Simulation summary

HfCdZn in P4/nmm, #129 by r2SCAN meta-GGA → ρ 10.38 g/cm3, average distance from each atom to its closest neighbor 2.874 angstrom, a 3.074 angstrom, c-axis lattice parameter 12.06 angstrom, mean distance d_avg of the 14 nearest atoms from the Cd site 3.140 angstrom
SrCaAg2Zn2Si4 in C222 by r2SCAN meta-GGA → ρ 5.125 g/cm3, average distance from each atom to its closest neighbor 2.610 angstrom, a 6.025 angstrom, unit cell dimension b 10.50 angstrom, c-axis lattice parameter 6.006 angstrom, mean distance d_avg of the 4 nearest atoms from the Zn site 2.576 angstrom
LaTaPO in P4/nmm, #129 by DFT-LDA → V/N 18 Å³/atom
In4AlPAs4 in R3m, #160, -1% uniaxial deformation along [11-20] by HSE06 hybrid DFT → computed minimum direct energy gap 0.908 eV, strain-induced change in total energy 0.766 meV/atom, σ_uniaxial (tensile > 0) -0.919 GPa
SAt in P-1, #2, same cell size and shape as SeAt by r2SCAN+D3(BJ) → average distance from each atom to its closest neighbor 2.434 angstrom, average distance from the S site to its first coordination shell 2.063 angstrom
NbRh in P4/mmm, #123, under +3.6% shear between [100] and [001] by optB88-vdW (remark: without LO-TO splitting) → highest-frequency Γ mode without LO–TO splitting 218 cm-1
Ba2Pd2Si3Ge3 in C2, #5 by vdW-DF2 → electronic density of states near the Fermi level (within about 0.4 eV) 0.420 states/eV per atom, mixing energy relative to BaPdSi3 and BaPdGe3 in the I4mm structure 8.914 meV/atom
CoNiAgIr in Pmm2, #25, -0.5% uniaxial deformation along [010] by MS-PBEl → net spin moment 0.8 μ_B/atom